Computed values

- Ba2AgAuIn [Pmmm]: SCAN+rVV10 DOS within ~0.4 eV of E_F 0.592 states/eV per atom
- VPbO2 [R-3m]: LDA calculated band-gap energy 0.00 eV